Computed values

## single Au atom on suspended 1H-MoS2 monolayer with a 21.8° 5-7 tilt grain boundary having S-S bonds
HSE06+rVV10 on r²SCAN+rVV10 geometries results
remark: the same calculation in r2SCAN+rVV10 missed its lab check
binding energy at the most stable site, relative to the free atom (positive = bound): 1.88 eV
relative energy of the permeation transition state (reference: isolated atom): -0.74 eV
most favourable site energy, adatom on the perfect sheet taken as zero: -1.08 eV
energy of the penetration transition state referenced to the adatom on the pristine sheet: 0.06 eV

## Cs single atom on pristine 1T-phase HfS2 monolayer, free-standing
rev-vdW-DF2 on r²SCAN+rVV10 geometries results
remark: the same calculation in r2SCAN+rVV10 missed its lab check
binding energy at the most stable site, relative to the free atom (positive = bound): 2.85 eV

## Ru (ruthenium metal) (space group P63/mmc), complex of two aluminum atoms replacing two ruthenium atoms, supercell of 96 sites, pair distance 2.79 Å, ideal sites 2.71 Å apart, 4 shared host neighbours
r2SCAN results
remark: this method missed its lab check on indium's pairs in Cu and Ag; the interaction reaches far, so further shells and periodic images may matter; may not be converged with the k-mesh
binding energy (positive for attraction): -0.047 eV

## one Hf atom on a substrate-free GaS single layer with an isolated S vacancy in the uppermost S plane
RPBE on r²SCAN+rVV10 geometries results
remark: the same calculation in r2SCAN+rVV10 missed its lab check
binding energy at the most stable site, relative to the free atom (positive = bound): 5.01 eV
relative energy of the permeation transition state (reference: isolated atom): -1.75 eV
most favourable site energy, adatom on the perfect sheet taken as zero: -4.40 eV
energy of the penetration transition state referenced to the adatom on the pristine sheet: -1.14 eV

## one Pt atom on free-standing graphene with a four-atom hole (one C and its three neighbours)
RPBE on r²SCAN+rVV10 geometries results
remark: the same calculation in r2SCAN+rVV10 missed its lab check
binding energy at the most stable site, relative to the free atom (positive = bound): 3.95 eV
most favourable site energy, adatom on the perfect sheet taken as zero: -2.86 eV

## single Al adatom on suspended single-layer 1H-MoS2 containing one S vacancy in its upper face, at 2% biaxial tension
RPBE on r²SCAN+rVV10 geometries results
remark: the same calculation in r2SCAN+rVV10 missed its lab check
binding energy at the most stable site, relative to the free atom (positive = bound): 2.30 eV
relative energy of the permeation transition state (reference: isolated atom): 0.93 eV
most favourable site energy, adatom on the perfect sheet taken as zero: -1.01 eV
energy of the penetration transition state referenced to the adatom on the pristine sheet: 2.22 eV

## K adatom on porous free-standing graphene lacking one six-atom ring, with 6 in-plane O atoms taking the place of the rim atoms
HSE06+rVV10 on r²SCAN+rVV10 geometries results
remark: the same calculation in r2SCAN+rVV10 missed its lab check
binding energy at the most stable site, relative to the free atom (positive = bound): 2.31 eV
most favourable site energy, adatom on the perfect sheet taken as zero: -0.97 eV

## single Co atom on free-standing graphene with a three-atom vacancy
rev-vdW-DF2 on r²SCAN+rVV10 geometries results
remark: the same calculation in r2SCAN+rVV10 missed its lab check
binding energy at the most stable site, relative to the free atom (positive = bound): 6.24 eV
relative energy of the permeation transition state (reference: isolated atom): -6.24 eV
most favourable site energy, adatom on the perfect sheet taken as zero: -5.46 eV
energy of the penetration transition state referenced to the adatom on the pristine sheet: -5.46 eV

## Cu (copper) (space group Fm-3m), substitutional-interstitial Mg-O pair (Mg on the Cu site), 4.07 Å pair in a 108-site cell, 1 host atom common to both first shells, O–Cu coordination number 6
r2SCAN results
remark: not checked against measurements
binding energy (positive for attraction): 0.020 eV

## isolated Mo atom on suspended defect-free single-layer 2H-WSe2, strained 4% biaxially in tension
RPBE on r²SCAN+rVV10 geometries results
remark: the same calculation in r2SCAN+rVV10 missed its lab check
binding energy at the most stable site, relative to the free atom (positive = bound): 2.50 eV

## Ga single atom on pristine 1T-phase PtS2 monolayer, free-standing
rev-vdW-DF2 on r²SCAN+rVV10 geometries results
remark: the same calculation in r2SCAN+rVV10 missed its lab check
binding energy at the most stable site, relative to the free atom (positive = bound): 2.55 eV
relative energy of the permeation transition state (reference: isolated atom): 0.98 eV

## W single atom on pristine 1T-phase PtS2 monolayer, free-standing
HSE06+rVV10 on r²SCAN+rVV10 geometries results
remark: the same calculation in r2SCAN+rVV10 missed its lab check; may not be converged
binding energy at the most stable site, relative to the free atom (positive = bound): 5.66 eV
relative energy of the permeation transition state (reference: isolated atom): -3.71 eV

## one Bi atom on free-standing monolayer 1H-TaS2 with two S vacancies, one in each face and as close as they can be
r²SCAN+rVV10 on rev-vdW-DF2 geometries results
remark: this method missed its lab check; noisy, as this method makes the sheet falsely magnetic
binding energy at the most stable site, relative to the free atom (positive = bound): 2.94 eV
relative energy of the permeation transition state (reference: isolated atom): -1.10 eV
most favourable site energy, adatom on the perfect sheet taken as zero: -1.32 eV
energy of the penetration transition state referenced to the adatom on the pristine sheet: 0.53 eV

## Pd adatom on porous free-standing graphene lacking one six-atom ring, with 6 in-plane N atoms taking the place of the rim atoms
HSE06+rVV10 on r²SCAN+rVV10 geometries results
remark: the same calculation in r2SCAN+rVV10 missed its lab check
binding energy at the most stable site, relative to the free atom (positive = bound): 3.23 eV
most favourable site energy, adatom on the perfect sheet taken as zero: -2.04 eV

## Rh single atom on pristine 1T-phase HfSe2 monolayer, free-standing
r²SCAN+rVV10 results
remark: this method missed its lab check
binding energy at the most stable site, relative to the free atom (positive = bound): 4.10 eV
ΔE at the most stable site vs. bulk Rh: 1.68 eV

## Al (aluminium) (space group Fm-3m), substitutional-interstitial Ti-H pair (Ti on the Al site), 108-site cell, d_pair = 1.79 Å, 4 host neighbors in common, CN(H–Al) = 5
r2SCAN results
remark: not checked against measurements
binding energy (positive for attraction): 0.328 eV

## single Na adatom on freestanding single-layer h-BN with an B-centred tetravacancy (central B and its three neighbours removed)
RPBE on r²SCAN+rVV10 geometries results
remark: the same calculation in r2SCAN+rVV10 missed its lab check
binding energy at the most stable site, relative to the free atom (positive = bound): 0.29 eV
relative energy of the permeation transition state (reference: isolated atom): 0.37 eV
most favourable site energy, adatom on the perfect sheet taken as zero: -0.31 eV
energy of the penetration transition state referenced to the adatom on the pristine sheet: 0.35 eV

## Ir (iridium) (space group Fm-3m), C_i–C_i defect pair, 108-site supercell, pair separation 4.11 Å, 1 common host neighbor, each C coordinated by 6 Ir
r2SCAN results
remark: not checked against measurements
binding energy (positive for attraction): -0.476 eV

## one manganese adatom on free-standing graphene bearing a Stone-Wales defect
r²SCAN+rVV10 results
remark: this method missed its lab check
binding energy at the most stable site, relative to the free atom (positive = bound): 1.10 eV
relative energy of the permeation transition state (reference: isolated atom): 2.39 eV
ΔE at the most stable site vs. bulk Mn: 2.36 eV
ΔETS for passing through the sheet (ref. bulk Mn): 5.85 eV
most favourable site energy, adatom on the perfect sheet taken as zero: -0.69 eV
energy of the penetration transition state referenced to the adatom on the pristine sheet: 2.80 eV

## individual Cr atom on a free-standing 1H-WSe2 monolayer in which O occupies one Se site of the upper Se plane
HSE06+rVV10 on r²SCAN+rVV10 geometries results
remark: the same calculation in r2SCAN+rVV10 missed its lab check
binding energy at the most stable site, relative to the free atom (positive = bound): 0.93 eV
relative energy of the permeation transition state (reference: isolated atom): 2.04 eV
most favourable site energy, adatom on the perfect sheet taken as zero: -0.18 eV
energy of the penetration transition state referenced to the adatom on the pristine sheet: 2.79 eV

## one Rh atom on free-standing pristine monolayer 1H-WS2
rev-vdW-DF2 on r²SCAN+rVV10 geometries results
remark: the same calculation in r2SCAN+rVV10 missed its lab check
binding energy at the most stable site, relative to the free atom (positive = bound): 2.99 eV
relative energy of the permeation transition state (reference: isolated atom): 1.64 eV

## CuAl2 (copper dialuminide) (space group I4/mcm), interstitial-interstitial N–O complex, θ-phase supercell with 96 lattice sites
RPBE on rescaled r²SCAN geometries results
remark: not checked against measurements
binding energy of the lowest-energy configuration found (positive = attractive): 0.196 eV

## one Ru atom on free-standing monolayer 1H-WSe2 with two neighbouring empty Se columns
r²SCAN+rVV10 results
remark: this method missed its lab check
binding energy at the most stable site, relative to the free atom (positive = bound): 5.22 eV
relative energy of the permeation transition state (reference: isolated atom): -4.94 eV
ΔE at the most stable site vs. bulk Ru: 1.45 eV
ΔETS for passing through the sheet (ref. bulk Ru): 1.73 eV
most favourable site energy, adatom on the perfect sheet taken as zero: -3.04 eV
energy of the penetration transition state referenced to the adatom on the pristine sheet: -2.76 eV

## single Ag atom on freestanding 1H-WSe2 monolayer with an Se divacancy formed by removing the top and bottom Se atoms of one column
rev-vdW-DF2 on r²SCAN+rVV10 geometries results
remark: the same calculation in r2SCAN+rVV10 missed its lab check
binding energy at the most stable site, relative to the free atom (positive = bound): 1.86 eV
relative energy of the permeation transition state (reference: isolated atom): 1.35 eV
most favourable site energy, adatom on the perfect sheet taken as zero: -1.28 eV
energy of the penetration transition state referenced to the adatom on the pristine sheet: 1.93 eV